Calculated properties

Q: What does r²SCAN give for ThPd2Ge2 in I4/mmm?
A: The volume-normalized absorption cross section of a small nanosphere in water (400–700 nm) is 19 μm²/μm³ and the volume-normalized absorption cross section of a small nanosphere in water (700–1350 nm) is 7.3 μm²/μm³.

Q: What does r²SCAN give for hexagonal holmium cobalt boride (HoCo3B2) in P6/mmm, #191?
A: The volume-normalized absorption cross section of a small nanosphere in water (400–700 nm) is 16 μm²/μm³ and the volume-normalized absorption cross section of a small nanosphere in water (700–1350 nm) is 4.6 μm²/μm³.

Q: What does r²SCAN give for orthorhombic magnesium rhodium boride (MgRh3B) in Imm2, #44?
A: The volume-normalized absorption cross section of a small nanosphere in water (400–700 nm) is 15 μm²/μm³ and the volume-normalized absorption cross section of a small nanosphere in water (700–1350 nm) is 4.1 μm²/μm³.

Q: What does r²SCAN give for Ca2MgAl in P4/mmm?
A: The volume-normalized absorption cross section of a small nanosphere in water (400–700 nm) is 27 μm²/μm³ and the volume-normalized absorption cross section of a small nanosphere in water (700–1350 nm) is 6.9 μm²/μm³.

Q: What does r²SCAN give for rhombohedral AcThPt2 intermetallic in R-3m, #166?
A: The volume-normalized absorption cross section of a small nanosphere in water (400–700 nm) is 23 μm²/μm³ and the volume-normalized absorption cross section of a small nanosphere in water (700–1350 nm) is 3.5 μm²/μm³.

Task: estimate the r²SCAN result for Hf3SiC2 in P63/mmc.
Answer: volume-normalized absorption cross section of a small nanosphere in water (400–700 nm) 15 μm²/μm³ and volume-normalized absorption cross section of a small nanosphere in water (700–1350 nm) 5.6 μm²/μm³

Q: What does r²SCAN give for triclinic PdSi4P4 in P1, #1?
A: The volume-normalized absorption cross section of a small nanosphere in water (400–700 nm) is 7.9 μm²/μm³ and the volume-normalized absorption cross section of a small nanosphere in water (700–1350 nm) is 2.6 μm²/μm³.

Q: What does r²SCAN give for trigonal Sc4Pt2Ag3 intermetallic in P-3m1, #164?
A: The volume-normalized absorption cross section of a small nanosphere in water (400–700 nm) is 27 μm²/μm³ and the volume-normalized absorption cross section of a small nanosphere in water (700–1350 nm) is 5.2 μm²/μm³.